DFT results

Zr2Ir2Zn (Immm) by r2SCAN => volumetric mass density 11.74 g/cm^3, energy relative to the most stable decomposition products 81 meV/atom, cohesive energy of the solid 6.21 eV per atom, electronic DOS g(EF) 0.84 per eV per atom
ScAu2In (Fm-3m) by PBEsol => volumetric mass density 12.31 g/cm^3, electronic DOS g(EF) 0.44 per eV per atom
L21 Cu2HfAl by r²SCAN+rVV10 => volumetric mass density 9.54 g/cm^3, energy relative to the most stable decomposition products 13 meV/atom, cohesive energy of the solid 5.03 eV per atom, electronic DOS g(EF) 0.28 per eV per atom
β-Ga2O3 by r2SCAN => volumetric mass density 5.93 g/cm^3, energy relative to the most stable decomposition products -343 meV/atom, cohesive energy of the solid 4.93 eV per atom; vs experiment: density = 5.88 g/cm³ (β, X-ray density), cohesive energy = 4.94 eV per atom (heats of formation)
Ba2CuO2Br (R-3m) by r²SCAN+rVV10 => volumetric mass density 4.85 g/cm^3, energy relative to the most stable decomposition products -6 meV/atom, cohesive energy of the solid 4.90 eV per atom
Na7Lu8PdS16 (C2/m) by HSE06 => volumetric mass density 5.24 g/cm^3, energy relative to the most stable decomposition products 34 meV/atom
wurtzite GaN (P63mc) by r2SCAN => volumetric mass density 6.09 g/cm^3, energy relative to the most stable decomposition products -625 meV/atom, cohesive energy of the solid 4.44 eV per atom; vs experiment: density = 6.15 g/cm³ (298 K), cohesive energy = 4.48 eV per atom (printed per chemical bond, four bonds per atom pair)
Ce2SbTe (P4/mmm) by r²SCAN+rVV10 => volumetric mass density 6.61 g/cm^3, energy relative to the most stable decomposition products 0 meV/atom, cohesive energy of the solid 5.06 eV per atom, electronic DOS g(EF) 0.62 per eV per atom
Cu26Sb (Fm-3m) by r2SCAN => volumetric mass density 9.19 g/cm^3, energy relative to the most stable decomposition products 24 meV/atom, cohesive energy of the solid 3.82 eV per atom, electronic DOS g(EF) 0.28 per eV per atom
Heusler LiRhGa2 by r²SCAN+rVV10 => volumetric mass density 7.72 g/cm^3, energy relative to the most stable decomposition products -11 meV/atom, cohesive energy of the solid 3.95 eV per atom, electronic DOS g(EF) 0.34 per eV per atom
Ba2AgO2Cl (R-3m) by r2SCAN => volumetric mass density 4.79 g/cm^3, energy relative to the most stable decomposition products -9 meV/atom, cohesive energy of the solid 4.57 eV per atom
Sc2Au2Sn (P4/mbm) by r2SCAN => volumetric mass density 9.83 g/cm^3, energy relative to the most stable decomposition products 50 meV/atom, cohesive energy of the solid 4.44 eV per atom, electronic DOS g(EF) 0.34 per eV per atom
Y2MgIr2 (Immm) by r2SCAN => volumetric mass density 9.32 g/cm^3, cohesive energy of the solid 5.64 eV per atom, electronic DOS g(EF) 0.461 per eV per atom
Ga27SbAs26 (F-43m) by r2SCAN => volumetric mass density 5.29 g/cm^3, energy relative to the most stable decomposition products 5 meV/atom, cohesive energy of the solid 3.29 eV per atom
zinc-blende GaBi by r2SCAN => volumetric mass density 7.22 g/cm^3, cohesive energy of the solid 2.59 eV per atom, electronic DOS g(EF) 0.053 per eV per atom
Ca15CoS16 (I4/mmm) by r2SCAN => volumetric mass density 2.69 g/cm^3, energy relative to the most stable decomposition products 46 meV/atom, cohesive energy of the solid 4.89 eV per atom
Os2B3 (P6_3/mmc) by r²SCAN+rVV10 => volumetric mass density 14.42 g/cm^3, energy relative to the most stable decomposition products -30 meV/atom, cohesive energy of the solid 7.49 eV per atom, electronic DOS g(EF) 0.16 per eV per atom; vs experiment: density = 14.48 g/cm³ (hexagonal, theoretical density)
Ga32As31N (P-43m), no spin by r2SCAN => volumetric mass density 5.31 g/cm^3, cohesive energy of the solid 3.32 eV per atom
BaTa2O6 (P-31m) by r2SCAN => volumetric mass density 7.01 g/cm^3, energy relative to the most stable decomposition products 16 meV/atom, cohesive energy of the solid 7.12 eV per atom; vs experiment: BaTa2O6 (hexagonal, P6/mmm): density = 7.65 g/cm³ (experimental density)
Ga27As26Te (F-43m) by r2SCAN => volumetric mass density 5.26 g/cm^3, energy relative to the most stable decomposition products 23 meV/atom, cohesive energy of the solid 3.27 eV per atom, electronic DOS g(EF) 0.10 per eV per atom
ScZrAu2 (Pm) by r2SCAN => volumetric mass density 10.90 g/cm^3, energy relative to the most stable decomposition products 12 meV/atom, cohesive energy of the solid 4.86 eV per atom, electronic DOS g(EF) 0.64 per eV per atom
Ba2CuO2Cl (R-3m) by r²SCAN+rVV10 => volumetric mass density 4.56 g/cm^3, energy relative to the most stable decomposition products -11 meV/atom, cohesive energy of the solid 4.98 eV per atom
Sc2Au3 (I4/mmm) by r2SCAN => volumetric mass density 12.04 g/cm^3, energy relative to the most stable decomposition products 10 meV/atom, cohesive energy of the solid 4.52 eV per atom, electronic DOS g(EF) 0.45 per eV per atom
Ca2MgIr2 (Immm) by r2SCAN => volumetric mass density 7.57 g/cm^3, energy relative to the most stable decomposition products 15 meV/atom, cohesive energy of the solid 4.45 eV per atom, electronic DOS g(EF) 0.51 per eV per atom
NbSi31 (I-43m) by r2SCAN => volumetric mass density 2.44 g/cm^3, energy relative to the most stable decomposition products 149 meV/atom, cohesive energy of the solid 4.62 eV per atom, electronic DOS g(EF) 0.23 per eV per atom
Li2RhIn (F-43m) by r²SCAN+rVV10 => volumetric mass density 6.33 g/cm^3, energy relative to the most stable decomposition products -21 meV/atom, cohesive energy of the solid 3.31 eV per atom, electronic DOS g(EF) 0.33 per eV per atom
Ti3SnB (Pm-3m) by r²SCAN+rVV10 => volumetric mass density 5.73 g/cm^3, energy relative to the most stable decomposition products 65 meV/atom, cohesive energy of the solid 5.45 eV per atom, electronic DOS g(EF) 0.63 per eV per atom
Sr2CuO2I (R-3m) by r²SCAN+rVV10 => volumetric mass density 4.67 g/cm^3, energy relative to the most stable decomposition products 35 meV/atom, cohesive energy of the solid 4.69 eV per atom
BaGaSiH (P3m1) by r2SCAN => volumetric mass density 4.72 g/cm^3, energy relative to the most stable decomposition products -10 meV/atom, cohesive energy of the solid 3.50 eV per atom
Na7Lu8CuS16 (Cm) by HSE06 => volumetric mass density 5.10 g/cm^3, energy relative to the most stable decomposition products 12 meV/atom
AlB2-type ZrB2 (P6/mmm) by r²SCAN+rVV10 => volumetric mass density 6.09 g/cm^3, energy relative to the most stable decomposition products -283 meV/atom, cohesive energy of the solid 7.25 eV per atom, electronic DOS g(EF) 0.09 per eV per atom; vs experiment: density = 6.09 g/cm³ (AlB2 type, X-ray density), cohesive energy = 484.15 kcal/mol (derived from the formation enthalpy)